Computed values

| Compound | Case | Method | Remark | ⁹³Nb isotropic hyperfine coupling constant [MHz] |
|---|---|---|---|---|
| baddeleyite-type hafnia | complex formed by a Nb dopant on a Hf site and a S dopant on an O site, charge 0, spin 1/2, on the O site with 3 Hf at a mean 2.08 Å, about C1 symmetry, nucleus: Nb with 6 O at 2.09 to 2.23 Å and 1 S at 2.31 Å, part of the defect and with the most spin | r2SCAN on HSE06 geometries | transition-metal guests' couplings missed their lab check; much of the isotropic part may be the PAW potential's error; the PAW potential put a test molecule's isotropic part far off; the orbital term is left out, and may be large; in a test radical the isotropic part was over 25% off the all-electron value | -232 |